Crystal & Symmetry & System & Functional & Remark & E_form [eV] \\
\hline
ScAl3C3 & P63/mmc & neutral Al vacancy (4-fold site), 42-atom cell, from the pure elements & PET-OMat-S (machine-learned potential) & - & 5.05 \\
Si2N2O & Cmc21 & neutral N vacancy, 40-atom cell, from the pure elements & DFT-PBE & - & 5.29 \\
CuAl₂ & P3̄m1 & neutral aluminum-on-copper antisite defect, aluminum-rich, 27 atoms/cell & DFT-PBE & doubtful: it includes the strain energy of another functional's geometry & 0.33 \\
BAlSbAs & P1 & neutral arsenic-on-antimony antisite defect (next to 2 Al and 2 B), 48-site supercell, all Δμ = 0 relative to the elemental phases & DFT-PBEsol & - & -0.57 \\
CuNiCo & P3m1 & neutral vacancy on the cobalt sublattice, 27-site supercell, all Δμ = 0 relative to the elemental phases & MACE-MPA-0 (machine-learned potential) & - & 1.36 \\
Pb₃Ga & P6₃/mmc & neutral lead-on-gallium antisite defect, gallium-rich, 24 atoms/cell & DFT-PBE & - & -0.25 \\
In3GaSe3S & P3m1 & neutral S vacancy, 32-atom cell, from the pure elements & PET-OMat-S+D3(BJ) (machine-learned potential) & - & 2.92 \\
wurtzite MgTe & - & neutral hydrogen interstitial, tellurium-rich, 36 atoms/cell & revTPSS & doubtful: it includes the strain energy of another functional's geometry & 2.06 \\
AlGa₃As₃Sb & Pm & neutral interstitial antimony, 32-site supercell, all Δμ = 0 relative to the elemental phases & DFT-r2SCAN & doubtful: it includes the strain energy of another functional's geometry & 3.68 \\
Sn₂Hf₂S₃Se₅ & Pm & neutral vacancy on the sulfur sublattice (site 2 of 3), 24-site supercell, all Δμ = 0 relative to the elemental phases & r²SCAN+D3(BJ) & doubtful & 2.09 \\
NaCl-type NaI & - & neutral hydrogen interstitial, sodium-rich, 32 atoms/cell & SevenNet-l3i5 (machine-learned potential) & - & 1.86 \\
TaW2MoSe8 & Pmm2 & neutral Se-on-W antisite (site 1 of 2), 24-atom cell, from the pure elements & PET-MAD-S 1.6 (machine-learned potential) & doubtful: it includes the strain energy of another functional's geometry & 4.33 \\
In2AlSb3 & P3m1 & neutral Al interstitial, 36-atom cell, from the pure elements & SevenNet-0 (machine-learned potential) & - & 1.13 \\
Pb₄S₂SeTe & P1̄ & neutral sulfur-on-selenium antisite defect, 32-site supercell, all Δμ = 0 relative to the elemental phases & DFT (LDA) & doubtful & -0.13 \\
AlInN₂ & Cm & neutral hydrogen interstitial, +1% biaxial strain in the (101̄0) plane of the ordered structure, 32-atom supercell, referenced to the pure elements & MACE-MPA-0 (machine-learned potential) & - & 0.68 \\
TiZrGe₂Si₂ & F222 & neutral zirconium-on-germanium antisite defect, 36-site supercell, all Δμ = 0 relative to the elemental phases & r²SCAN+SOC & doubtful: it includes the strain energy of another functional's geometry & 0.66 \\